Computed values

Calculations on perovskite SrHfO3 with 2 K for Sr and 1 O vacancy in 8 formula units (lowest arrangement found, stress-free, space group Pm, pseudocubic axes a ≤ b ≤ c) with PBEsol on r2SCAN+rVV10 geometries (remark: not checked against measurements) yield a mean Born dynamical charge of hafnium in the a direction of 5.65 e, a site-averaged b-axis Born effective charge of hafnium of 5.72 e, a mean Hf Born charge Z* parallel to the c axis of 5.29 e, a mean Born dynamical charge of oxygen in the a direction of -2.70 e, a site-averaged b-axis Born effective charge of oxygen of -2.75 e and a mean O Born charge Z* parallel to the c axis of -2.60 e.